Simulation summary

aqueous conversion of [Ni(CO3)(H2O)4] (distorted octahedral, triplet, ligand bound by 2 O) to [Ni(CO3)(H2O)5] (octahedral, triplet, ligand bound by 1 O), balanced by liquid water; ligand, in any protonation state: carbonate
functional: r2SCAN-D4/SMD//B3LYP-D4 with no outer waters
remark: not checked against measurements
standard Gibbs energy difference (products − reactants) at 25 °C: 8.8 kJ mol⁻¹

aqueous conversion of [InF(H2O)5]²⁺ (octahedral, singlet) to [InF(H2O)7]²⁺ (dodecahedral, singlet), balanced by liquid water
functional: ωB97M-V/SMD//B3LYP-D4 with no outer waters
remark: not checked against measurements
standard Gibbs energy difference (products − reactants) at 25 °C: 33.0 kJ mol⁻¹

the aqueous conversion of [Ru(C2H5O7P2)(H2O)4] (octahedral, doublet, ligand bound by 2 phosphoryl O, protonated at alcohol O and phosphoryl O) to [Ru(C2H6O7P2)(OH)(H2O)3] (octahedral, doublet, ligand bound by 2 phosphoryl O, protonated at alcohol O and phosphoryl O ×2), balanced by liquid water; ligand, in any protonation state: 1-hydroxyethane-1,1-diphosphonate
functional: PBE0-D3(BJ)/SMD//B3LYP-D4 with no outer waters
remark: not checked against measurements
standard Gibbs energy difference (products − reactants) at 25 °C: 6.2 kJ mol⁻¹

the aqueous conversion of [VO(C6H5O2)(OH)(H2O)2]⁺ (distorted octahedral, singlet, ligand bound by 1 phenolic O and 1 phenolic OH, protonated at coordinated phenolic O) to [VO(C6H5O2)(OH)(H2O)3]⁺ (octahedral, singlet, ligand bound by 1 phenolic O, protonated at phenolic O), balanced by liquid water; ligand, in any protonation state: catecholate
functional: PBE0-D3(BJ)/SMD//B3LYP-D4 with no outer waters
remark: not checked against measurements
standard Gibbs energy difference (products − reactants) at 25 °C: 16.5 kJ mol⁻¹

aqueous conversion of [Sc(OH)(H2O)5]²⁺ (octahedral, singlet) to [Sc(OH)(H2O)6]²⁺ (pentagonal bipyramidal, singlet), balanced by liquid water
functional: PBE0-D3(BJ)/SMD//B3LYP-D4 with no outer waters
remark: not checked against measurements
standard Gibbs energy difference (products − reactants) at 25 °C: 11.7 kJ mol⁻¹

aqueous conversion of [In(C2O4)2(H2O)2]⁻ (distorted octahedral, singlet, ligand bound by 4 carboxyl O) to [In(C2O4)2(H2O)3]⁻ (pentagonal bipyramidal, singlet, ligand bound by 4 carboxyl O), balanced by liquid water; ligand, in any protonation state: oxalate
functional: r2SCAN-D4/SMD//B3LYP-D4 with no outer waters
remark: not checked against measurements
standard Gibbs energy difference (products − reactants) at 25 °C: 9.4 kJ mol⁻¹

aqueous conversion of [Ga(HO2)3(H2O)2] (trigonal bipyramidal, singlet, ligand bound by 3 O, protonated at O ×3) to [Ga(HO2)2(H2O2)(OH)(H2O)] (trigonal bipyramidal, singlet, ligand bound by 2 O and 1 OH, protonated at O ×3 and coordinated O), balanced by liquid water; ligand, in any protonation state: peroxide
functional: ωB97M-V/SMD//B3LYP-D4 with 12 explicit outer waters and a learned potential's vibrations
remark: not checked against measurements; unsure by about 10 kJ/mol
standard Gibbs energy difference (products − reactants) at 25 °C: 21.0 kJ mol⁻¹

aqueous conversion of [Al(C3H2O4)(H2O)4]⁺ (octahedral, singlet, ligand bound by 2 carboxyl O) to [Al(C3H3O4)(OH)(H2O)4]⁺ (octahedral, singlet, ligand bound by 1 carboxyl O, protonated at carboxyl O), balanced by liquid water; ligand, in any protonation state: malonate
functional: ωB97M-V/SMD//B3LYP-D4 with no outer waters
remark: not checked against measurements
standard Gibbs energy difference (products − reactants) at 25 °C: 39.2 kJ mol⁻¹

aqueous conversion of [CdCl3(H2O)3]⁻ (distorted octahedral, singlet) to [CdCl3(H2O)]⁻ (tetrahedral, singlet), balanced by liquid water
functional: LC-ωPBE-D3(BJ)/SMD//B3LYP-D4 with no outer waters
remark: not checked against measurements
standard Gibbs energy difference (products − reactants) at 25 °C: -32.9 kJ mol⁻¹

the aqueous conversion of [Zn(N2H4)(H2O)5]²⁺ (octahedral, singlet, ligand bound by 1 amine N) to [Zn(N2H4)(H2O)4]²⁺ (trigonal bipyramidal, singlet, ligand bound by 1 amine N), balanced by liquid water; ligand, in any protonation state: hydrazine
functional: ωB97M-V/SMD//B3LYP-D4 with no outer waters
remark: not checked against measurements
standard Gibbs energy difference (products − reactants) at 25 °C: 8.1 kJ mol⁻¹

conversion of singlet distorted octahedral [Hf(OH)$_{4}$(H$_{2}$O)$_{2}$] to singlet trigonal bipyramidal [Hf(OH)$_{4}$(H$_{2}$O)] in aqueous solution, balanced by liquid water
functional: ωB97M-V/SMD//B3LYP-D4 with no outer waters
remark: not checked against measurements
standard Gibbs energy difference (products − reactants) at 25 °C: 10.7 kJ mol⁻¹

aqueous conversion of [GeCl2(OH)2(H2O)] (trigonal bipyramidal, singlet) to [GeCl2(OH)2] (tetrahedral, singlet), balanced by liquid water
functional: r2SCAN-D4/SMD//B3LYP-D4 with no outer waters
remark: not checked against measurements
standard Gibbs energy difference (products − reactants) at 25 °C: -14.7 kJ mol⁻¹

aqueous reaction [SnF$_{3}$(OH)$_{2}$(H$_{2}$O)]⁻ (OC-6, S = 0) → [SnF$_{3}$(OH)$_{2}$]⁻ (TBPY-5, S = 0), balanced by liquid water
functional: PBE0-D3(BJ)/SMD//B3LYP-D4 with no outer waters
remark: not checked against measurements
standard Gibbs energy difference (products − reactants) at 25 °C: 8.1 kJ mol⁻¹

the aqueous conversion of [Ti(C3H4O3)(OH)2(H2O)2] (distorted octahedral, singlet, ligand bound by 1 alcohol O and 1 carboxyl O) to [Ti(C3H4O3)(OH)2(H2O)] (trigonal bipyramidal, singlet, ligand bound by 1 alcohol O and 1 carboxyl O), balanced by liquid water; ligand, in any protonation state: L-lactate
functional: ωB97M-V/SMD//B3LYP-D4 with no outer waters
remark: not checked against measurements
standard Gibbs energy difference (products − reactants) at 25 °C: 7.3 kJ mol⁻¹

aqueous conversion of [NiCl4(H2O)2]²⁻ (octahedral, triplet) to [NiCl4]²⁻ (tetrahedral, triplet), balanced by liquid water
functional: r2SCAN-D4/SMD//B3LYP-D4 with no outer waters
remark: not checked against measurements; a species may have a lower form
standard Gibbs energy difference (products − reactants) at 25 °C: -16.3 kJ mol⁻¹

aqueous conversion of [Ag(NO3)(H2O)3] (distorted tetrahedral, singlet, ligand bound by 1 O) to [Ag(NO3)(H2O)2] (seesaw, singlet, ligand bound by 2 O), balanced by liquid water; ligand, in any protonation state: nitrate
functional: ωB97M-V/SMD//B3LYP-D4 with no outer waters
remark: not checked against measurements
standard Gibbs energy difference (products − reactants) at 25 °C: -9.4 kJ mol⁻¹

the aqueous conversion of [YCl2(H2O)6]⁺ (dodecahedral, singlet) to [YCl2(H2O)4]⁺ (octahedral, singlet), balanced by liquid water
functional: LC-ωPBE-D3(BJ)/SMD//B3LYP-D4 with no outer waters
remark: not checked against measurements
standard Gibbs energy difference (products − reactants) at 25 °C: 4.2 kJ mol⁻¹

the aqueous conversion of [Hg(NH3)(H2O)5]²⁺ (octahedral, singlet) to [Hg(NH3)(H2O)3]²⁺ (seesaw, singlet), balanced by liquid water
functional: ωB97M-V/SMD//B3LYP-D4 with 12 explicit outer waters and a learned potential's vibrations
remark: not checked against measurements; unsure by about 10 kJ/mol
standard Gibbs energy difference (products − reactants) at 25 °C: 8.0 kJ mol⁻¹

the aqueous conversion of [Ni(C2H7O7P2)(H2O)5]⁺ (octahedral, triplet, ligand bound by 1 phosphoryl O, protonated at alcohol O and phosphoryl O ×3) to [Ni(C2H7O7P2)(H2O)4]⁺ (octahedral, triplet, ligand bound by 2 phosphoryl O, protonated at alcohol O and phosphoryl O ×3), balanced by liquid water; ligand, in any protonation state: 1-hydroxyethane-1,1-diphosphonate
functional: ωB97M-V/SMD//B3LYP-D4 with 12 explicit outer waters and a learned potential's vibrations
remark: not checked against measurements; unsure by about 10 kJ/mol
standard Gibbs energy difference (products − reactants) at 25 °C: 11.0 kJ mol⁻¹

the aqueous conversion of [Ti(H2NSO3)(OH)3(H2O)2] (distorted octahedral, singlet, ligand bound by 1 amide N) to [Ti(H2NSO3)(OH)3(H2O)] (octahedral, singlet, ligand bound by 1 amide N and 1 sulfuryl O), balanced by liquid water; ligand, in any protonation state: sulfamate
functional: ωB97M-V/SMD//B3LYP-D4 with no outer waters
remark: not checked against measurements
standard Gibbs energy difference (products − reactants) at 25 °C: -9.4 kJ mol⁻¹

aqueous conversion of [ReO3(OH)(H2O)] (distorted trigonal bipyramidal, singlet) to [ReO3(OH)] (tetrahedral, singlet), balanced by liquid water
functional: ωB97M-V/SMD//B3LYP-D4 with no outer waters
remark: not checked against measurements
standard Gibbs energy difference (products − reactants) at 25 °C: -11.8 kJ mol⁻¹

aqueous conversion of [Ag(H2O)5]⁺ (trigonal bipyramidal, singlet) to [Ag(H2O)3]⁺ (trigonal planar, singlet), balanced by liquid water
functional: ωB97M-V/SMD//B3LYP-D4 with no outer waters
remark: not checked against measurements; a structure keeps a stray imaginary mode
standard Gibbs energy difference (products − reactants) at 25 °C: -5.5 kJ mol⁻¹

aqueous conversion of [Bi(OH)2(H2O)4]⁺ (roughly octahedral, singlet) to [Bi(OH)2(H2O)2]⁺ (seesaw, singlet), balanced by liquid water
functional: PBE0-D3(BJ)/SMD//B3LYP-D4 with no outer waters
remark: not checked against measurements
standard Gibbs energy difference (products − reactants) at 25 °C: -15.9 kJ mol⁻¹

aqueous conversion of [TaF3(OH)2(H2O)] (octahedral, singlet) to [TaF3(OH)2(H2O)2] (capped octahedral, singlet), balanced by liquid water
functional: ωB97M-V/SMD//B3LYP-D4 with 12 explicit outer waters and a learned potential's vibrations
remark: not checked against measurements; unsure by about 10 kJ/mol
standard Gibbs energy difference (products − reactants) at 25 °C: 26.0 kJ mol⁻¹